Computed values

At the r2SCAN meta-GGA level, Rb2CsF3 [Immm] shows an n-type DOS effective mass of 0.46 m₀, an effective density of states in the conduction band at room temperature of 7.8e+18 per cm³, a ΔE to next CB of 1.44 eV, an effective mass of a hole (m*h) of 1.9 m₀, a valence-band density-of-states effective mass of 10 m₀ and an effective density of states for holes at room temperature of 8.1e+20 per cm³.
According to r2SCAN+rVV10, CuLaBaTe3 [Cmcm] has an absolute value of eQV_zz/h at the lanthanum nucleus of 6.40 MHz, a highest La NQR frequency of 1.25 MHz, a main component Vzz of the EFG tensor at Cu of -1.02 ×10²¹ V/m², a copper electric field gradient (EFG) asymmetry parameter of 0.21, an absolute value of eQV_zz/h at the copper nucleus of 5.44 MHz and a highest Cu NQR frequency of 2.74 MHz.